{"compound": "CoGaGe", "space_group": "P4/nmm", "system": "Cu_{Co} defect, 1 out of 8", "method": "DFT-PBEsol", "energy of substitution [eV]": 0.85}
{"compound": "SnSi2N4", "space_group": "P2_1/m", "method": "WC", "computed Eg [eV]": 2.19}
{"compound": "Ti2MoSb", "space_group": "P4/mmm", "system": "(110)-oriented surface, d_slab = 7.2 Å", "method": "DFT-r2SCAN", "γ_surf [J/m^2]": 1.37}
{"compound": "Ga4AlP4Sb", "space_group": "Cm", "method": "r²SCAN+rVV10+SOC", "remark": "doubtful: it includes the strain energy of another functional's geometry", "E_f [eV/atom]": -0.45}